Computed values

- BaCl2F2Sr [Imma], -0.75% uniaxial strain along [001]: PET-MAD-S 1.6 (machine-learned potential) energy relative to the unstrained structure 0.151 meV/atom, uniaxial stress (tension positive) -0.291 GPa
- 2H-AgInO2 [P63/mmc]: r²SCAN (remark: doubtful) hole conductivity effective mass (directional harmonic mean) 2.101 m_e
- BaPbRu2O6 [P42/mcm]: LAK (remark: doubtful: it includes the strain energy of another functional's geometry) formation energy per atom -1.7 eV/atom
- LaPdBiSb [P4/nmm]: MACE-MPA-0 (machine-learned potential) mean atomic volume 27 Å^3/atom
- ordered InP0.75Sb0.25 [P3m1], on the lattice of In4As3Sb: PBE nearest-neighbor distance averaged over all atoms 2.683 Å, average P-site bond length (4 nearest neighbors) 2.686 Å
- ordered Cd0.5Zn0.5S [P3m1]: PET-OMat-S+D3(BJ) (machine-learned potential) mean atomic volume 22 Å^3/atom
- InAl6 [C2/m]: PBEsol density 3.722 g/cc, nearest-neighbor distance averaged over all atoms 2.846 Å, unit-cell edge length a 9.471 Å, unit-cell edge length b 2.924 Å, lattice parameter c 8.945 Å, cell angle beta (conventional cell) 94.65 deg
- ordered PbSe0.5Te0.5 [R-3m], -0.5% biaxial strain in the (0001) plane: PBE out-of-plane strain ε_⊥ for the (0001) orientation 0.514 %